Computed values

Formula; Case; Method; Remark; Result
amorphous InGaZnO4 of low density (4.75 g/cm³); O atom (neighbours Ga at 1.83 Å (which has 4 O), In at 2.14 Å (6 O), In at 2.14 Å (5 O)), defect-free, quenched sample 2, 1 eV broadening, energy scale calibrated to ZnO's measured peak; r2SCAN with half a core hole; "not checked against measurements; a learned potential made the glass"; "σ_peak (O K-edge absorption, 1st of 3 peaks) 1.05 Mb; σ_peak (O K-edge, 2nd of 3 peaks) 0.90 Mb; σ_abs at the 3rd of 3 O K-edge peaks 0.71 Mb"
amorphous oxide with a metal composition of In:Ga:Zn = 1:2:1; O atom (neighbours Ga at 1.85 Å (which has 4 O), Ga at 1.86 Å (4 O), Ga at 2.01 Å (6 O)), defect-free, quenched sample 3, 1 eV broadening, energy scale calibrated to ZnO's measured peak; r2SCAN with half a core hole; "not checked against measurements; a learned potential made the glass"; "σ_peak (O K-edge absorption, 1st of 2 peaks) 1.48 Mb; σ_peak (O K-edge, 2nd of 2 peaks) 0.76 Mb"
amorphous In-Zn-O with In:Zn = 1:1; O atom (neighbours Zn at 1.93 Å (which has 5 O), Zn at 1.98 Å (4 O), Zn at 2.01 Å (4 O), In at 2.25 Å (6 O)), defect-free, quenched sample 3, 1 eV broadening, energy scale calibrated to ZnO's measured peak; r2SCAN with half a core hole; "not checked against measurements; a learned potential made the glass"; "σ_peak (O K-edge absorption, 1st of 3 peaks) 0.97 Mb; σ_peak (O K-edge, 2nd of 3 peaks) 1.24 Mb; σ_abs at the 3rd of 3 O K-edge peaks 0.48 Mb"
amorphous Ga2O3; "O atom (neighbours Ga at 1.90 Å (which has 4 O), Ga at 2.00 Å (4 O), Ga at 2.12 Å (4 O), Ga at 2.14 Å (5 O); 2.28 Å from the defect) at an O vacancy (charge 0; the missing O was bonded to 3 Ga; nearest metals Ga at 1.5 Å, Ga at 1.7 Å, Ga at 2.0 Å, Ga at 2.8 Å and Ga at 3.1 Å), 1 eV broadening, energy scale calibrated to ZnO's measured peak"; LAK with a full core hole on r2SCAN geometries; "not checked against measurements; a learned potential made the glass"; σ_peak of the O K-edge absorption (single peak) 1.37 Mb
amorphous In-Ga-O with In:Ga = 3:1; O atom (neighbours In at 2.13 Å (which has 6 O), In at 2.16 Å (6 O), In at 2.16 Å (6 O), In at 2.18 Å (6 O)), defect-free, quenched sample 1, 1 eV broadening, energy scale calibrated to ZnO's measured peak; r2SCAN with half a core hole; "not checked against measurements; a learned potential made the glass"; "σ_peak (O K-edge absorption, 1st of 2 peaks) 1.38 Mb; σ_peak (O K-edge, 2nd of 2 peaks) 1.12 Mb"
amorphous oxide with a metal composition of In:Ga:Zn = 3:1:1; O atom (neighbours In at 2.07 Å (which has 5 O), In at 2.10 Å (5 O), In at 2.24 Å (6 O), In at 2.33 Å (6 O)), defect-free, quenched sample 1, 1 eV broadening, energy scale calibrated to ZnO's measured peak; r2SCAN with a full core hole; "not checked against measurements; a learned potential made the glass"; "σ_peak (O K-edge absorption, 1st of 2 peaks) 1.13 Mb; σ_peak (O K-edge, 2nd of 2 peaks) 0.64 Mb"
amorphous oxide with a metal composition of In:Ga:Zn = 5:1:3; "O atom (of a hydroxyl; neighbours In at 2.21 Å (which has 6 O), In at 2.25 Å (5 O), In at 2.37 Å (6 O); H at 1.000 Å; 1.0 Å from the defect) at interstitial H (charge +1; as a hydroxyl; nearest metals Zn at 2.3 Å, In at 2.6 Å, In at 2.7 Å, In at 2.8 Å and In at 2.9 Å), 1 eV broadening, energy scale calibrated to ZnO's measured peak"; r2SCAN with half a core hole; "not checked against measurements; a learned potential made the glass"; "σ_peak (O K-edge absorption, 1st of 3 peaks) 0.76 Mb; σ_peak (O K-edge, 2nd of 3 peaks) 0.67 Mb; σ_abs at the 3rd of 3 O K-edge peaks 1.25 Mb"
amorphous oxide with a metal composition of In:Ga:Zn = 3:1:2; O atom (neighbours Ga at 1.87 Å (which has 4 O), Ga at 1.97 Å (5 O), Zn at 2.00 Å (4 O), In at 2.63 Å (6 O)), defect-free, quenched sample 4, 1 eV broadening, energy scale calibrated to ZnO's measured peak; r2SCAN with a full core hole; "not checked against measurements; a learned potential made the glass"; "σ_peak (O K-edge absorption, 1st of 2 peaks) 1.12 Mb; σ_peak (O K-edge, 2nd of 2 peaks) 0.95 Mb"